Simulation summary

Calculations on Pd2NiAg (F-43m) (at 10 GPa) with r2SCAN meta-GGA yield a net magnetic moment of 0.29 μB per atom.
Calculations on Sc2RuBiO6 (R3) (+0.75% biaxial strain in the (0001) plane) with DFT (PBE) yield a net magnetic moment of 0.10 μB per atom.
Calculations on YCrB4 (Pbam) with DFT (PBE) yield a net magnetic moment of 0.00 μB per atom.
Calculations on FeIrMn2 (Fm-3m) with DFT (PBE) yield a net magnetic moment of 1.76 μB per atom.